non-crystalline In–Ga–Zn oxide with [In]:[Ga]:[Zn] = 3:1:2, In atom (neighbours O at 2.11, 2.13, 2.27, 2.30 and 2.34 Å; H at 1.85 Å; nearest metal Zn at 3.05 Å; 1.85 Å from the defect) at an O vacancy holding one H (charge -1; as H on metal; the missing O was bonded to 4 In; nearest metals In at 1.9 Å, In at 2.0 Å, In at 2.3 Å, In at 2.3 Å and Ga at 3.5 Å)
functional: r2SCAN
remark: not checked against measurements; a learned potential made the glass; metals trap two of the electrons, and in HSE06 such forms are almost never as stable as charge +1; without the cell's charged background, about 0.2 eV higher per unit of positive charge; with the core hole its sign may differ
initial-state indium 1s core-electron binding energy minus its mean value in the film without defects: 0.33 eV
initial-state In 1s core-level binding energy shift relative to the same atom in the defect-free structure: -0.01 eV

amorphous-phase InGaZnO4, In atom (bonded to 6 O; 2.78 Å from the defect) at interstitial H (charge +1; as a hydroxyl; nearest metals Zn at 2.2 Å, In at 2.6 Å, Ga at 2.7 Å, In at 2.8 Å and Ga at 2.9 Å)
functional: r2SCAN
remark: not checked against measurements; a learned potential made the glass; without the cell's charged background, about 0.2 eV higher per unit of positive charge; with the core hole its sign may differ
initial-state indium 1s core-electron binding energy minus its mean value in the film without defects: -0.09 eV
initial-state In 1s core-level binding energy shift relative to the same atom in the defect-free structure: 0.12 eV

amorphous In-Ga oxide (In:Ga = 3:1), In atom (bonded to 6 O; 3.86 Å from the defect) at interstitial H (charge -1; as a hydroxyl; nearest metals In at 2.6 Å, In at 2.7 Å, In at 2.8 Å, In at 2.9 Å and In at 3.1 Å)
functional: r2SCAN
remark: not checked against measurements; a learned potential made the glass; it may ionize in a larger cell; metals trap two of the electrons, and in HSE06 such forms are almost never as stable as charge +1; without the cell's charged background, about 0.2 eV higher per unit of positive charge; with the core hole its sign may differ
initial-state indium 1s core-electron binding energy minus its mean value in the film without defects: -0.07 eV
initial-state In 1s core-level binding energy shift relative to the same atom in the defect-free structure: -0.25 eV

non-crystalline In–Ga–Zn oxide with [In]:[Ga]:[Zn] = 4:1:1, In atom (bonded to 5 O; to 6 O without the defect; 2.55 Å from the defect) at an O vacancy holding one H (charge -1; as H on metal; the missing O was bonded to 3 In and 1 Zn; nearest metals Ga at 1.7 Å, In at 1.7 Å, In at 2.5 Å, In at 2.9 Å and Zn at 3.2 Å)
functional: r2SCAN
remark: not checked against measurements; a learned potential made the glass; metals trap two of the electrons, and in HSE06 such forms are almost never as stable as charge +1; without the cell's charged background, about 0.2 eV higher per unit of positive charge; with the core hole its sign may differ
initial-state indium 1s core-electron binding energy minus its mean value in the film without defects: 0.33 eV
initial-state In 1s core-level binding energy shift relative to the same atom in the defect-free structure: 0.50 eV